First-principles data

PBEsol on HSE06 geometries predicts that an interstitial H atom adjacent to a substitutional vanadium impurity at the Si site in 4H-silicon carbide (P6_3mc) (4H polytype, charge 0, spin 1, on the quasi-cubic site of Si, about Cs symmetry, nucleus: Si with 4 C at 1.84 to 1.90 Å, 3.15 Å from the atom with the most spin, mean of 2 alike) (remark: the isotropic part lacks core polarization) has an isotropic ²⁹Si hyperfine coupling a of -7.43 MHz and an axial ²⁹Si hyperfine coupling b (A∥ = a + 2b) of -0.54 MHz.